First-principles data

* BHOCH(CH2N(CH3)2)(CH3) adsorbed on the Ni(111) surface: rev-vdW-DF2 nearest surface Ni distance from adsorbate B 1.99 Å, nearest surface Ni distance from adsorbate H 1.57 Å, nearest surface Ni distance from adsorbate N 2.19 Å, r(B–H) within the adsorbate 1.39 Å, r(B–O) within the adsorbate 1.38 Å, r(O–C) within the adsorbate 1.44 Å
* unmodified (-111) face of monoclinic-phase ZrO2, ligand transfer O* + SO2Cl2 → O-SO2Cl* + Cl*, which hands Cl to a top Zr atom (originally bonded to 6 O), cell area 1.33 nm²: r²SCAN+rVV10 d(Cl–Zr) of the new bond in the product 3.06 Å, d(S–O) of the new bond in the product 1.50 Å
* silicon (Si), complex of a hydrogen interstitial and a tin substitutional, charge 0, spin 1/2, about C3v symmetry, nucleus: Si with 4 Si at 2.35 to 2.36 Å, 3.95 Å from the atom with the most spin, mean of 3 alike: r²SCAN on HSE06 geometries (remark: this charge is never the stable one; sensitive to the k-mesh) local spin population from Voronoi analysis 0.024 electrons
* aqueous conversion of [Mn(NH3)4(H2O)2]²⁺ (octahedral, sextet) to [Mn(NH3)4]²⁺ (tetrahedral, sextet), balanced with H2O(l): ωB97M-V/SMD//B3LYP-D4 with no outer waters (remark: not checked against measurements) Gibbs energy change under standard-state conditions at 25 °C 15.1 kJ/mol
* IGZO (InGaZnO4) (P2/m), complex of a hydrogen interstitial and a zinc-on-gallium antisite, cation-ordered phase, lowest-total-energy configuration at each defect charge: DD-r²SCAN (remark: not checked against measurements) (0/1+) level relative to the valence band maximum 0.70 eV, pressure coefficient of the (+1/0) transition level relative to the valence band maximum -21 meV/GPa, linear pressure coefficient of E_CBM − ε(+1/0) 44 meV/GPa
* the gas-phase ion-pair formation e⁻ + CoCl2(PH3) → CoCl(PH3)⁺ + Cl⁻ + e⁻: CCSD(T)//ωB97X-D3(BJ) (remark: not checked against measurements) thermochemical onset at 0 K 7.58 eV
* non-crystalline In–Ga–Zn oxide with [In]:[Ga]:[Zn] = 1:1:2, Zn atom (bonded to 4 O; 2.40 Å from the defect) at interstitial H (charge +1; as a hydroxyl; nearest metals Zn at 2.4 Å, Zn at 2.6 Å, Zn at 2.9 Å, In at 2.9 Å and In at 3.4 Å): HSE06 on r²SCAN geometries (remark: such values missed their lab check; a learned potential made the glass) C_Q (e²qQ/h) of ⁶⁷Zn 23.4 MHz
* C at an interstitial site in the Σ9(114)[1-10] symmetric tilt grain boundary of bcc Mo, 0 K tensile test normal to the GB at fixed cross section, one C solute per 0.21 nm² of GB, bicrystal model with 36 sites, 4.5 Å smallest width and 14 Å GB spacing, elongation relative to the clean bicrystal, tension positive: RPBE (remark: not fully relaxed) σn at ε = 18.75% 22.8 GPa, σn at ε = 19.5% 21.8 GPa, σn at ε = 21% 23.2 GPa
* zinc-blende ZnS, complex of a hydrogen interstitial and a sodium atom occupying a zinc lattice site, charge 0, C3v symmetry, local vibrational mode: the highest of 8, mainly a stretch of S-H: HSE06 at r²SCAN's lattice harmonic vibrational frequency (64-site supercell, single k-point) 2662 cm^-1
* non-crystalline In–Ga–Zn oxide with [In]:[Ga]:[Zn] = 1:2:1, O atom (bonded to 1 In and 2 Ga; 2.79 Å from the defect) at an O vacancy holding one H (charge +1; as H on metal; the missing O was bonded to 3 In and 1 Ga; nearest metals In at 1.9 Å, In at 2.5 Å, In at 2.6 Å, Ga at 2.7 Å and Zn at 3.0 Å): r2SCAN meta-GGA (remark: such values missed their lab check; a learned potential made the glass; includes a lasting rearrangement of the glass) C_Q(¹⁷O) 5.60 MHz, quadrupole asymmetry parameter η 0.16
* non-crystalline In–Ga–Zn oxide with [In]:[Ga]:[Zn] = 2:1:1, O atom (bonded to 3 In; 3.12 Å from the defect) at an O vacancy holding two H (charge +2; as one H on metal and a hydroxyl; the missing O was bonded to 4 In; nearest metals In at 2.0 Å, In at 2.3 Å, In at 2.4 Å, In at 2.7 Å and In at 3.6 Å): LAK on r²SCAN geometries (remark: such values missed their lab check; a learned potential made the glass) C_Q(¹⁷O) 4.42 MHz
* tantalum disilicide (TaSi2) (P6_222), solute Co atoms, element-rich limits at μi = μi(pure element) or where a vacancy formation energy reaches zero, other compounds neglected: optB86b-vdW on r²SCAN geometries (remark: the same calculation in r2SCAN missed its lab check) Q (V_Si mechanism, equilibrium, Ta-rich, from the most stable site) 2.24 eV, activation energy for Si-vacancy-mediated diffusion at equilibrium under Si-rich conditions, referenced to the most stable site 3.24 eV
* non-crystalline In–Ga–Zn oxide with [In]:[Ga]:[Zn] = 2:1:2, O atom (of a hydroxyl; neighbours In at 2.21 Å (which has 6 O), In at 2.32 Å (6 O), In at 2.34 Å (5 O); H at 0.993 Å; 0.99 Å from the defect) at interstitial H (charge +1; as a hydroxyl; nearest metals In at 2.5 Å, Ga at 2.7 Å, In at 2.7 Å, In at 2.9 Å and Ga at 2.9 Å), convolved with a 1 eV broadening function, energies calibrated on the observed peak of ZnO: r²SCAN with a full core hole (remark: not checked against measurements; a learned potential made the glass) O K-edge absorption cross section at the 1st of 2 peaks 1.01 Mb, O K-edge XAS peak cross-section (peak 2 of 2) 1.30 Mb
* CoSi (P213), (201) surface, outer planes as cut: Si/Co/Co/Co at depths of 0.0/0.2/0.3/0.8 Å: rev-vdW-DF2 (remark: not checked against measurements) WF 4.90 eV [experiment: CoSi (P213): work function = 4.87 eV (polycrystal)]
* the gas-phase silylation SiF4 + Si2H6 → SiH3SiF3 + SiH3F: ωB97M-V//ωB97X-D3(BJ) (remark: not checked against measurements) ΔHr(T = 298 K) 26.7 kJ/mol, ΔG_rxn (100 °C, 1 bar) 19.4 kJ/mol, ΔG_rxn (200 °C, 1 bar) 18.0 kJ/mol, ΔG_rxn (300 °C, 1 bar) 16.6 kJ/mol, ΔG_rxn (400 °C, 1 bar) 15.3 kJ/mol
* (101)-oriented alpha-cristobalite SiO2 with 4.9 Q3 Si-OH surface sites per nm², band of the wag of CH2 bonded to C and Si (one mode per cell) at the reacting site after the step O-H* + Si(nPr)Cl3 → O-Si(nPr)Cl2* + HCl, simulation cell of 1.6 nm²: DFT (PBEsol) (remark: not checked against measurements; the product may have lower forms) infrared intensity I⊥ (per cell, field perpendicular to the surface plane) 8.8 km/mol
* gallium nitride (GaN), lithium interstitial, most favourable atomic arrangement for each defect charge: HSE06 hybrid DFT (remark: not checked against measurements) change in charged-state formation energy at EF = VBM, q = +1, hydrostatic ΔV/V = -1.5% 92 meV, change in charged-state formation energy at EF = VBM, q = +1, hydrostatic ΔV/V = +1.5% -89 meV, E_form(ε_biax = -2%) − E_form(ε_biax = 0), (001) plane, q = +1, EF = EV 267 meV, E_form(ε_biax = +2%) − E_form(ε_biax = 0), (001) plane, q = +1, EF = EV -104 meV, change in defect formation energy at -1% strain under uniaxial stress along [100], charge state +1, Fermi level at the VBM 81 meV, change in defect formation energy at +1% strain under uniaxial stress along [100], charge state +1, Fermi level at the VBM -6 meV
* InGaZnO4 (R3m) with Sn on 4% of the In sites (4.9×10²⁰ cm⁻³), crystal with Ga and Zn in separate layers, periodic array of neutral dopants, at the undoped r2SCAN lattice, no spin-orbit coupling: r2SCAN meta-GGA (remark: the same calculation in HSE06 missed its lab check) optical effective mass along the c axis (undoped host, rigid bands, same electron concentration) 0.355 m₀, m*_opt ⊥ c (undoped host, rigid bands, same n) 0.354 m₀
* Al/F co-substituted polar orthorhombic ZrO2, Al at 6.25% of the cation sublattice and F at 3.12% of the anion sublattice, fully relaxed, one Zr30Al2O62F2 SQS, uniform switching through the tetragonal P4_2/nmc structure: r2SCAN meta-GGA (remark: the same calculation in r2SCAN+rVV10 missed its lab check; real films switch at far lower fields) ideal coercive field from the steepest point of the switching energy profile, forward 9.6 MV/cm, Ec,int from the path's maximum slope, backward direction 6.1 MV/cm
* Au2Nb (P6/mmm): LAK (remark: not checked against measurements; the lattice has imaginary phonons at 295 K in one or more functionals) resistivity–mean free path product for transport along a, constant-λ approximation 29.8 ×10⁻¹⁶ Ω m², ρ₀λ product along c (constant mean free path approximation) 9.54 ×10⁻¹⁶ Ω m², product of bulk resistivity and electron mean free path, averaged over current directions, with constant mean free path 17.5 ×10⁻¹⁶ Ω m²
* Mo-for-Rh substitution at the Σ5 (310)[001] symmetric tilt grain boundary in RhAl of CsCl type, areal solute density 1/0.84 nm⁻²: DFT (PBEsol) (remark: not checked against measurements) change in ideal work of separation per segregant atom, Rice-Wang thermodynamic model, segregant at its most favourable site on either fracture surface (negative if embrittling) 0.82 eV
* bare amorphous HfO2, ligand transfer O* + COF2 → O-COF* + F*, which hands F to a top Hf atom (originally bonded to 5 O), 1.19 nm² cell: transition-state theory on RPBE//r²SCAN+rVV10 (remark: not checked against measurements; one patch of a glass that a learned potential made) common logarithm of the elementary-step rate constant in s⁻¹ at 150 °C, referenced to the adsorbed state 10.7, common logarithm of the elementary-step rate constant in s⁻¹ at 250 °C, referenced to the adsorbed state 11.0, common logarithm of the elementary-step rate constant in s⁻¹ at 350 °C, referenced to the adsorbed state 11.2
* gas-phase electron-impact dissociative ionization e + Rh(NH2)(OAc)2 → Rh(OAc)2⁺ + NH2 + 2e: PBE0-D3(BJ)//ωB97X-D3(BJ) (remark: not checked against measurements; a ground state's spin is unsure) thermochemical onset at 0 K 10.34 eV
* elementary step Al(CH3)2Cl* + ScBr3* → Al(CH3)2BrCl* + ScBr2* on Al/Sc-terminated Al3Sc(111): RPBE//rev-vdW-DF2 (remark: this method puts whole depositions too far uphill) energy change of the surface reaction, each species adsorbed on its own 0.96 eV
* B2La3N4 (Immm), r2SCAN-optimized geometry with lattice parameters a < b < c: LAK + Boltzmann transport with a constant mean free path (remark: the same calculation in r2SCAN missed its lab check; a component's sign depends on the scattering that is assumed; so anisotropic that a polycrystal's value can lie far from the mean) ordinary RH at 295 K (H ∥ a, low-field limit, negative if electron-like) -24.0 ×10⁻¹⁰ m³/C, initial slope dρ_H/dB of the ordinary Hall resistivity for B ∥ b at 295 K (negative if electron-like) 7.47 ×10⁻¹⁰ m³/C, ordinary Hall coefficient R0 in the low-field limit (T = 295 K, H ∥ c, negative for electrons) 4.07 ×10⁻¹⁰ m³/C, direction-averaged ordinary low-field Hall coefficient RH at 295 K (negative for electrons) -4.15 ×10⁻¹⁰ m³/C
* β-silicon nitride, oxygen atom occupying a nitrogen lattice site, charge state +1, at the N site with 3 Si neighbors at 1.73 Å: r2SCAN meta-GGA (remark: such values missed their lab check; the frozen core may make Si's shifts 10 to 20% too large) Si 2p binding-energy shift from the defect-free crystal in the initial-state approximation (average of 3 atoms 1.8 Å from the defect center) 1.30 eV, initial-state chemical shift of the silicon 2p binding energy for one atom 3.4 Å from the centre of the defect, referenced to the perfect lattice 0.49 eV
* H2O2-induced oxidation in water of the Ge–Si linkage in a Ge(SiH3)2(OH)–SiH3 cluster representing SiGe, stepwise oxidation mechanism, 3 additional explicit waters, etchant concentration 1 mol/L: ωB97M-V/SMD//B3LYP-D4 (remark: this method missed its lab check; ωB97M-V's barriers for Ge and SiGe are far above those from measured etch rates) overall free-energy barrier ΔG‡ (25 °C, largest climb from the reactants or any earlier minimum) 104.5 kJ/mol, per-bond log10 TST rate (rate in s⁻¹) for 1 M etchant at T = 25 °C -5.5, log10 of the bimolecular Eyring rate constant per bond (L mol⁻¹ s⁻¹, 25 °C, dilute limit) -5.5
* silicon carbide (SiC) (P6_3mc), IDB* configuration of the (11-20) inversion domain boundary: r2SCAN meta-GGA (remark: not checked against measurements) fault energy per unit area 530 mJ/m²
* twin boundary in NiSi (MnP-type, twin plane (211)): PBEsol + Landauer transport (remark: the same calculation in r2SCAN missed its lab check on pure metals' clean boundaries) specific resistance 1.44 fΩ m², average electron reflection coefficient 47.7 %, Landauer conductance divided by cross-sectional area 0.3313 ×10¹⁵ S/m²
* bare (0001) face of ruthenium, reaction [C2H5O]* + Hf(NEtMe)4 → NEtMe* + [C2H5O]Hf(NEtMe)3 (Hf(NEtMe)4 = tetrakis(ethylmethylamido)hafnium) at a full inhibitor layer of ethanol (bound by EtOH → C2H5O* + ½ H2; 5.7 per nm²), less one molecule per cell,, supercell area of 1.57 nm²: r²SCAN+rVV10 (remark: not checked against measurements; the separated products may be too high) E(separated products) − E(separated reactants) 0.69 eV
* non-crystalline In–Ga–Zn oxide with [In]:[Ga]:[Zn] = 5:1:3, H atom (neighbours In at 1.94 Å (which has 4 O), In at 2.06 Å (5 O); nearest O at 2.78 and 2.83 Å) at an O vacancy holding two H (charge 0; as two H on metals; the missing O was bonded to 2 In and 1 Zn; nearest metals In at 2.1 Å, In at 2.1 Å, Zn at 2.2 Å, In at 3.2 Å and Zn at 3.2 Å): r2SCAN meta-GGA (remark: such values missed their lab check, which had only other elements; a learned potential made the glass) ²H C_Q 0.043 MHz, quadrupole asymmetry parameter η 0.32
* a-Ga-Zn-O (cation ratio Ga:Zn = 1:5), Zn atom (bonded to 4 O; 3.51 Å from the defect) at interstitial H (charge -1; as H on metal; nearest metals Zn at 1.7 Å, Zn at 1.8 Å, Zn at 2.6 Å, Zn at 3.3 Å and Zn at 3.3 Å): HSE06 on r²SCAN geometries (remark: such values missed their lab check; a learned potential made the glass; usually not the lowest form at this charge) C_Q (e²qQ/h) of ⁶⁷Zn 7.9 MHz